Calculated properties

[HSE06 on r2SCAN geometries] a-InGaZnO4, In atom (bonded to 5 O; 3.22 Å from the defect) at an O vacancy holding two H (charge 0; as two H on metals; the missing O was bonded to 1 Ga and 3 Zn; nearest metals Zn at 1.7 Å, Zn at 1.9 Å, Zn at 2.5 Å, Ga at 3.1 Å and In at 3.4 Å) (remark: such values missed their lab check, which had only other elements; a learned potential made the glass): ¹¹⁵In quadrupole coupling C_Q (eQV_zz/h) = -198 MHz
[r²SCAN] amorphous oxide with a metal composition of In:Ga:Zn = 10:1:1, In atom (bonded to 6 O; 3.90 Å from the defect) at an O vacancy holding one H (charge +1; as H on metal; the missing O was bonded to 4 In; nearest metals In at 2.1 Å, In at 2.2 Å, In at 2.3 Å, In at 2.6 Å and In at 3.5 Å) (remark: such values missed their lab check, which had only other elements; a learned potential made the glass): ¹¹⁵In quadrupole coupling C_Q (eQV_zz/h) = 202 MHz, quadrupolar asymmetry parameter ηQ = 0.71
[HSE06 on r2SCAN geometries] amorphous oxide with a metal composition of In:Ga:Zn = 3:1:1, In atom (bonded to 5 O at 2.07 to 2.32 Å), defect-free quenched configuration #2 (remark: such values missed their lab check, which had only other elements; a learned potential made the glass): ¹¹⁵In quadrupole coupling C_Q (eQV_zz/h) = 210 MHz
[r2SCAN with semicore states] indium gallium oxide (amorphous, 3 In per 1 Ga), In atom (bonded to 6 O at 2.16 to 2.29 Å), defect-free quenched configuration #3 (remark: such values missed their lab check, which had only other elements; a learned potential made the glass): ¹¹⁵In quadrupole coupling C_Q (eQV_zz/h) = 229 MHz